Computed values

formula	system	functional	Ta-H distance (bond that the reaction breaks) [Å]	Ta-H Mayer bond order (bond that the reaction breaks)	H-Cl distance (bond that the reaction breaks) [Å]	H-Cl Mayer bond order (bond that the reaction breaks)	Ta-Cl distance (bond that the reaction forms) [Å]	Ta-Cl Mayer bond order (bond that the reaction forms)
reactant complex of the gas-phase protolysis TaHCp2Cl2 + HCl → TaCp2Cl3 + H2	spin multiplicity 1	ωB97X-D3(BJ)	1.71	0.83	1.31	0.88	4.39	0.03